Simulation summary

formula & symmetry & method & unit-cell edge length a [Å] & b-axis length [Å] & c lattice constant [Å] & volumetric mass density [g cm⁻³] & average nearest-neighbor distance ⟨d$_{NN}$⟩ [Å] & conventional-cell β [deg] \\
\hline
In2Ga2P3As & Pm & PBEsol & 6.639 & 4.007 & 6.997 & 4.790 & 2.423 & 90.13 \\